| Compound | Space group | Case | Method | Remark | Average volume per atom [Å³/atom] |
|---|---|---|---|---|---|
| InSc$_2$BN$_4$ | #8 | +0.75% biaxial strain in the (010) plane | PBEsol | - | 12.4 |
| CoNiGeSi | #31 | -1.2% biaxial strain in the (001) plane | PBE | - | 12.5 |
| Cr$_3$WSb$_4$ | #10 | - | MACE-MPA-0 (machine-learned potential) | doubtful: it relaxed to a cell whose proportions differ from the given one's by over 8% | 21.1 |
| LiInOTe | Pmm2 | - | LDA | - | 20.1 |